Compound	Case	Functional	Energy of mixing from W2SeTe3 and Mo2SeTe3 as such sheets [meV/atom]
MoSeTe₃W	free-standing 2D crystal	DFT-LDA	3.727